DFT results

Compound & System & Method & W(central)–O(leaving) bond length [angstrom] & Imaginary frequency magnitude [cm^-1] & d(W–O) of the forming bond [angstrom] & Entering group–reaction centre–leaving group angle [°] \\
\hline
TS1 structure for attack of H3PO4 on WO2(OH)-OWO2OH (a molecular model of WO3) leading to W–O cleavage in water & 2 further explicit waters, etchant at 1 mol/L, a path on which the metal first binds the new group; at this point: W-O forms & B3LYP-D4/C-PCM & 1.839 & 60 & 2.996 & 79 \\